Calculations on wurtzite Al0.67Sc0.33N with La on 16.7% of the cation sites ((0001) film at -2% biaxial strain, one quasi-random Al24Sc16La8N48 cell) with PBEsol (remark: not checked against measurements) yield an ε11^S (static, ⊥ c) of 14.67 and a static dielectric constant parallel to c at constant strain, ε∥^S of 17.50.
With ωB97X-D3(BJ), we obtain for gaseous PtS2 (name: platinum disulfide) a net Hirshfeld charge on the Pt atom of 0.14 e and a Hirshfeld charge per S atom of -0.07 e.